DFT results

## an O vacancy in amorphous Ga2O3, 180-atom sample no. 5
HISS + transition-state theory with r2SCAN prefactors results
remark: a learned potential made the glass; not checked against measurements
trap-limited defect diffusivity at 100 °C as log10(D in cm²/s), EF at the CBM, trapping in charge state 0: -47.7
trap-limited defect diffusivity at 200 °C as log10(D in cm²/s), EF at the CBM, trapping in charge state 0: -37.7
trap-limited defect diffusivity at 300 °C as log10(D in cm²/s), EF at the CBM, trapping in charge state 0: -31.2
trap-limited defect diffusivity at 400 °C as log10(D in cm²/s), EF at the CBM, trapping in charge state 0: -26.6

## N-terminated (10-11) surface of ε-phase TaN with a layer of adsorbed O atoms, surface cell area 1.12 nm²
RPBE//rev-vdW-DF2 results
remark: not checked against measurements
average formation energy per adsorbed species at 0.9 per square nanometre, relative to O2 in the gas phase: -4.27 eV
average formation energy per adsorbed species at 3.6 per square nanometre, relative to O2 in the gas phase: -4.20 eV
average formation energy per adsorbed species at 5.4 per square nanometre, relative to O2 in the gas phase: -3.78 eV

## gas-phase dissociative electron attachment e⁻ + Al(MeCp)Me2 → AlMe2⁻ + MeCp
r2SCAN-D4//ωB97X-D3(BJ) results
remark: not checked against measurements
thermodynamic threshold energy at 0 K: 2.44 eV

## Mo(110)-(2×1)-O (θ = 1/2, 3-fold hollow sites), N atom (in C6H16NSi; bonded to 2 C and Si) of reacted SiH3(NiPr2) (split into C6H16NSi (on O) and H (on Mo)), 0.89 nm⁻² coverage
RPBE ΔSCF on r2SCAN+rVV10 geometries results
remark: not checked against measurements; other products may be lower; the hole is probably overscreened in this small cell
N 1s core-level shift with respect to gaseous SiH3(NiPr2) (its N bound to 2 C and Si) after addition of the adsorbate-free surface work function: -0.27 eV